K<sub>2</sub>NaRuO<sub>5</sub> (P3<sub>1</sub>) / DFT-r2SCAN / formation enthalpy -1.43 eV atom⁻¹
Sc3HfC2 (P-3m1) / DFT-r2SCAN / formation enthalpy -0.63 eV atom⁻¹
Na<sub>3</sub>Sc<sub>7</sub>Zr<sub>3</sub>S<sub>15</sub> (Cm) / DFT-r2SCAN / formation enthalpy -1.98 eV atom⁻¹
AgScIn<sub>7</sub>Al<sub>7</sub>O<sub>24</sub> (P3m1) / r²SCANh / formation enthalpy -2.46 eV atom⁻¹
Ba<sub>3</sub>ScNb<sub>3</sub>O<sub>12</sub> (R-3m) / DFT-HSE06 / formation enthalpy -3.06 eV atom⁻¹
Hg20BeS21 (P3) / HSEsol / formation enthalpy -0.30 eV atom⁻¹
Li<sub>3</sub>Hf<sub>9</sub>Ni<sub>3</sub>Pd<sub>5</sub>PtAl<sub>3</sub>Sn<sub>6</sub> (Cm) / DFT-r2SCAN / formation enthalpy -0.71 eV atom⁻¹
Rb2CaCdF6 (P4/nbm) / DFT-r2SCAN / formation enthalpy -3.22 eV atom⁻¹
In<sub>3</sub>Zr<sub>9</sub>N<sub>10</sub> (P-3m1) / DFT-r2SCAN / formation enthalpy -1.60 eV atom⁻¹
KAcN<sub>2</sub>H<sub>2</sub> (Cm) / DFT-r2SCAN / formation enthalpy -0.74 eV atom⁻¹
TiRu<sub>8</sub>Si<sub>7</sub> (Pm-3m) / revTPSS / formation enthalpy -0.81 eV atom⁻¹
TiW<sub>4</sub>N<sub>6</sub> (C222<sub>1</sub>) / DFT-r2SCAN / formation enthalpy -0.68 eV atom⁻¹
Zn<sub>2</sub>SnO<sub>2</sub> (P2/m) / r²SCAN+rVV10 / formation enthalpy -1.22 eV atom⁻¹
m-Ni<sub>4</sub>B<sub>3</sub> / DFT-r2SCAN / formation enthalpy -0.28 eV atom⁻¹; vs observed: Ni4B3 (orthorhombic, Pnma): formation enthalpy -179.1 kJ/mol (298 K)
PdSn4Te4 (R3m) / r²SCAN+rVV10 / formation enthalpy -0.08 eV atom⁻¹
SnSi<sub>23</sub> (P3m1) / DFT-r2SCAN / formation enthalpy 0.03 eV atom⁻¹
SrSc<sub>2</sub>O<sub>4</sub> (Cmcm) / DFT-HSE06 / formation enthalpy -3.45 eV atom⁻¹
Ni<sub>2</sub>GaSi<sub>3</sub> (P-4m2) / DFT-r2SCAN / formation enthalpy -0.38 eV atom⁻¹
NiHfW<sub>3</sub>O<sub>12</sub> (R-3) / DFT-HSE06 / formation enthalpy -2.33 eV atom⁻¹
Ge<sub>3</sub>I<sub>4</sub>Br<sub>2</sub> (P-3m1) / r²SCAN+rVV10 / formation enthalpy -0.38 eV atom⁻¹
fluorite-type MgF2 (Fm-3m) / DFT-r2SCAN / formation enthalpy -3.70 eV atom⁻¹; vs observed: MgF2 (sellaite, P42/mnm): formation enthalpy -1124.2 kJ/mol, or -3.8839 eV/atom (298.15 K)
RbGd<sub>2</sub>AlTa<sub>2</sub>O<sub>10</sub> (P2<sub>1</sub>/c) / r²SCAN+rVV10 / formation enthalpy -3.37 eV atom⁻¹
KHfO(AsO<sub>4</sub>) (Pna2<sub>1</sub>) / DFT-r2SCAN / formation enthalpy -2.51 eV atom⁻¹
Hf6IrGa2 (Cmcm) / DFT-r2SCAN / formation enthalpy -0.45 eV atom⁻¹
K<sub>16</sub>Cd<sub>8</sub>OTe<sub>15</sub> (Pmn2<sub>1</sub>) / r²SCAN+rVV10 / formation enthalpy -1.03 eV atom⁻¹
AlGeAsO<sub>6</sub> (Pc) / r²SCAN+rVV10 / formation enthalpy -2.08 eV atom⁻¹
Hf<sub>7</sub>Ta<sub>9</sub>N<sub>24</sub> (R-3) / DFT-r2SCAN / formation enthalpy -1.53 eV atom⁻¹
Be<sub>2</sub>Ti<sub>3</sub>O<sub>8</sub> (Cmce) / DFT-r2SCAN / formation enthalpy -3.09 eV atom⁻¹
Eu<sub>3</sub>Sc<sub>4</sub>O<sub>9</sub> (R3) / DFT-r2SCAN / formation enthalpy -3.51 eV atom⁻¹
GaHf<sub>2</sub>AsS<sub>2</sub> (P-4m2) / DFT-r2SCAN / formation enthalpy -1.27 eV atom⁻¹
Ru<sub>3</sub>ErBa<sub>4</sub>O<sub>12</sub> (C2/m, #12) / DFT-r2SCAN / formation enthalpy -2.41 eV atom⁻¹
MnCo4Pt3 (R-3m) / DFT-r2SCAN / formation enthalpy -0.16 eV atom⁻¹